Simulation summary

trigonal WMoCu2Al8 in #149, In substitutional on Al (next to 6 Al, 3 Cu and 3 W), 1-in-24 replacement
functional: PET-OMat-S (machine-learned potential)
substitutional energy: 1.06 eV

MnRhP in P-62m, As substituting for P (next to 3 Mn and 6 Rh), 1 in 9
functional: PET-OMat-S (machine-learned potential)
substitutional energy: 0.98 eV

monoclinic InAl2N2As in #8, P substitutional on N (site 1 of 4), 1-in-12 replacement
functional: GGA-PBEsol
substitutional energy: 0.66 eV

BaRh3Ge2 in P6/mmm, As substituting for Ge, 1 in 12
functional: r²SCAN
substitutional energy: -0.17 eV